* tetragonal SnP, relaxed using the r2SCAN functional: PBEsol + Boltzmann transport with a constant mean free path (remark: not checked against measurements) relative resistivity change in a transverse magnetic field (orbital effect, averaged over three axes, B times mean free path of 100 T nm) 0.39 %, relative resistivity change in a transverse magnetic field (orbital effect, averaged over three axes, B times mean free path of 1000 T nm) 14 %, orbital Δρ∥/ρ0 averaged over three axes at Bℓ = 100 T·nm 0.083 %, orbital Δρ∥/ρ0 averaged over three axes at Bℓ = 1000 T·nm 3.2 %